Calculated properties

amorphous InGaZnO4 (cooled at 3 K/ps), Zn atom (bonded to 4 O; 3.72 Å from the defect) at an O vacancy holding one H (charge -1; as H on metal; the missing O was bonded to 1 In, 1 Ga and 1 Zn; nearest metals In at 1.7 Å, Ga at 1.8 Å, Zn at 2.1 Å, Zn at 2.8 Å and Ga at 3.1 Å) | r²SCAN (remark: such values missed their lab check; a learned potential made the glass; metals trap two of the electrons, and in HSE06 such forms are almost never as stable as charge +1) | ⁶⁷Zn NQCC (C_Q) 16.7 MHz | electric field gradient asymmetry parameter 0.85